[PBEsol] hydroxylated (1̄11) surface of monoclinic HfO₂ with 2.3 terminal OH/nm² and 2.3 bridging OH/nm², band of the symmetric C-H stretch of CH3 bonded to C (2 modes per cell) at the reacting site after the step O-H* + GaEt3 → O-GaEt2* + C2H6, 1.3 nm² cell (remark: such values missed their lab check in r2SCAN+rVV10; the product may have lower forms): intensity-weighted mean harmonic frequency = 2901 1/cm